Simulation summary

At the r2SCAN+rVV10 level, NaAcSb<sub>2</sub> [P2<sub>1</sub>/m] shows a formation energy of -0.95 eV/atom.
At the PBEsol level, Tb<sub>2</sub>CdTl<sub>3</sub> [P3m1] shows a formation energy of -0.33 eV/atom.
According to r2SCAN+rVV10, TlIn<sub>3</sub>I<sub>3</sub>Br [Pm] has a formation energy of -0.62 eV/atom.
At the r2SCAN+rVV10 level, AgZn<sub>2</sub>GaTe<sub>4</sub> [Pmn2<sub>1</sub>] shows a formation energy of -0.41 eV/atom.